LiF (Fm-3m), +0.8% uniaxial strain along [001] by GGA-PBEsol (remark: doubtful) -> CBM effective mass 0.89 m₀
BiAs5Se2Te7, nanosheet by LAK -> CBM effective mass 0.16 m₀
CsTlHfF6 (P3m1) by r²SCAN -> CBM effective mass 1.02 m₀
PbSrHf2O6 (Pmm2, orthorhombic) by GGA-PBE (remark: doubtful) -> CBM effective mass 1.06 m₀
cubic CsPbF3, +1.5% strain applied along the [001] axis by GGA-PBEsol -> CBM effective mass 0.41 m₀
ZnCd5Te6 (P31m) by GGA-PBE -> CBM effective mass 0.07 m₀
Cs3ScBr6 (Fm-3m) by GGA-PBEsol (remark: doubtful) -> CBM effective mass 1.78 m₀
SnZnSSe (R3m, rhombohedral) by vdW-DF-cx -> CBM effective mass 0.50 m₀
GaAlO3 (Cm, monoclinic) by LAK -> CBM effective mass 0.34 m₀
SrPbTiSnO6 (Pmmm, orthorhombic) by GGA-PBEsol (remark: doubtful) -> CBM effective mass 0.93 m₀
GaInO3 (R32, rhombohedral), -0.75% strain applied along the [0001] axis by GGA-PBEsol -> CBM effective mass 0.18 m₀
SiGe (P3m1, trigonal) by GFN1-xTB (tight binding) -> CBM effective mass 0.32 m₀
TeSe2 (P43212), +2% biaxial strain in the (110) plane by AM05 -> CBM effective mass 0.26 m₀
LiMg6GaO8 (P4/mmm, tetragonal), -2% strain applied along the [110] axis by GGA-PBE -> CBM effective mass 0.43 m₀
SnWO5 (Pmc2_1, orthorhombic) by GGA-PBE -> CBM effective mass 0.54 m₀
KSr2AsBr2 (P-6m2, hexagonal) by GGA-PBEsol -> CBM effective mass 0.21 m₀
Pb3ZrTi2O9 (Cmmm, orthorhombic), 7.5 GPa by r²SCAN -> CBM effective mass 0.72 m₀
LaScO3 (P2_1/m, monoclinic) by RPBE -> CBM effective mass 0.82 m₀
ZnGeO2 (P4/nmm, tetragonal) by LDA -> CBM effective mass 0.48 m₀
SnGeN2 (R3m, rhombohedral) by LDA (remark: doubtful: it relaxed to a cell whose proportions differ from the given one's by over 8%) -> CBM effective mass 0.36 m₀
MnPO3 (C2/m, monoclinic) by rev-vdW-DF2 -> CBM effective mass 2.36 m₀
SrZrO3 (Pnma) by LDA -> CBM effective mass 0.66 m₀
Zr2S3Se, nanosheet, strained +1.6% along both in-plane axes by GGA-PBEsol (remark: doubtful) -> CBM effective mass 1.88 m₀
In3Al2Sb5 (C2), on the lattice of Ga3Al2Sb5 by PBE+D3(BJ) -> CBM effective mass 0.27 m₀
CsPbBr2I (Amm2, orthorhombic), +3% strain along [100], no Poisson relaxation by GGA-PBEsol -> CBM effective mass 0.20 m₀
ScGaAl2N4 (Pm, monoclinic), (001) in-plane biaxial strain of +0.8% by LDA -> CBM effective mass 0.31 m₀
MgZnSiGeO6 (R3, rhombohedral), (0001) in-plane biaxial strain of -1.5% by GGA-PBEsol -> CBM effective mass 0.32 m₀
Cs2GeCl3I3 (R3m, rhombohedral) by GGA-PBEsol (remark: doubtful: the gap is so narrow that the bands may be inverted) -> CBM effective mass 0.18 m₀
La5YO9 (R3, rhombohedral), (0001) in-plane biaxial strain of +3.6% by LDA -> CBM effective mass 1.14 m₀
KBaZrNbO6 (F-43m, cubic) by LDA -> CBM effective mass 0.46 m₀
Ga4TeSe3 (P3m1), -1.2% uniaxial strain along [11-20] by PBE+rVV10L -> CBM effective mass 0.09 m₀
InGa2AlSe6 (Cm, monoclinic) by PBEsol+D3(BJ) -> CBM effective mass 0.16 m₀